First-principles data

With ωB97M-V/SMD//B3LYP-D4, we obtain for the first transition state in the aqueous cleavage of the Si-N bond of Si(OH)2-NH in the ring Si(OH)2NH(SiH2NH)2 (a cluster model of silicon nitride) by HF with H3O⁺ (3 further explicit waters, etchant at 1 mol/L, its parts already together, associative path; at this point: Si-F forms) a WBI of the Si–N bond to the leaving group of 0.52, a partial charge on the central Si from IAO population analysis of 1.85 e, a q_IAO(leaving N) of -0.95 e and a Si-F Wiberg bond order (forming bond) of 0.15.
With DFT-r2SCAN, we obtain for a Ga dangling bond (backed by two As and one O) near the interface of Al2O3 on cation-terminated In0.5Ga0.5As(001) (0.5 Å into the In0.5Ga0.5As from interface 1, the upper cation-terminated (001) face of In0.5Ga0.5As against Al2O3, total charge +1, reaction: Ga-H + H on an anion → bare Ga + H2) (remark: one path at one site in one model; only H's modes are counted, with one too many at the saddle; not checked against measurements) a ZPE correction to the forward barrier (H) of -0.096 eV, a zero-point energy of the transition state minus that of the reactant state, with deuterium of -0.068 eV, a zero-point vibrational energy correction to the reverse activation barrier, ordinary hydrogen (¹H) of 0.067 eV, a ΔZPE‡_rev (D) of 0.047 eV, a reaction ZPE change, products minus reactants, with ¹H of -0.163 eV and a change in reaction energy due to zero-point energy, deuterated of -0.115 eV.